First-principles data

With RPA+ on r2SCAN's orbitals, we obtain for interstitial Sn diffusion in diamond-cubic Ge (net charge 0) (remark: The lowest form's or the saddle's largest moves, in the smaller cell and then in HSE06, add up to over 0.8 Å, so HSE06's value is less sure; r2SCAN's gap at that k-point is only 0.48 eV in one structure, and the RPA is unsure at small gaps) a 3D migration barrier of 0.94 eV.
With HSE, we obtain for interstitial Ge diffusion in 3C-SiC (net charge +4) (remark: this method missed its lab check) a 3D migration barrier of 4.10 eV.
Calculations on interstitial Ge diffusion in zinc-blende BN (F4̄3m) (doubly positive) with HSE yield a 3D migration barrier of 4.96 eV.
Calculations on O vacancy hopping in YLa₃O₆ (R3̄) (ion charge: -2, path: the easiest) with HSE06 on a learned potential's paths yield a diffusion energy barrier of 0.77 eV.